gaseous ZrCl2(NMe2), name: dichloro(dimethylamido)zirconium
functional: r2SCAN-D4//ωB97X-D3(BJ)
remark: not checked against measurements
vertical ionization energy: 6.87 eV
adiabatic ionization energy: 6.77 eV
vertical electron affinity: 0.54 eV
adiabatic electron affinity: 0.62 eV
anion vertical detachment energy: 0.65 eV

gas-phase reaction Sr(triaz)2 → Sr(triaz) + triaz, triaz: 1,3-diisopropyltriazenido
functional: PBE0-D3(BJ)
Sr-N distance to the leaving ligand in the reactant: 2.489 Å
total Wiberg-Mayer bond order to the leaving ligand: 0.40
Bader charge on the leaving ligand in the reactant: -0.82 e
electronic dissociation energy to unrelaxed fragments: 414 kJ/mol